{"formula": "AlCpI adsorbed on Al/Ni-terminated NiAl(110)", "xc": "rev-vdW-DF2", "remark": "some starts fell apart, so it may be short-lived", "d(Al_ads–Ni_surf), shortest [Å]": 2.42, "shortest Al(adsorbate)–Al(surface) bond length [Å]": 2.83, "d(I_ads–Al_surf), shortest [Å]": 2.91, "largest C-C bond length inside the adsorbate [Å]": 1.46, "r_max(Al–C), adsorbate-internal bonds [Å]": 2.19, "Al–I bond length in the adsorbate [Å]": 2.82}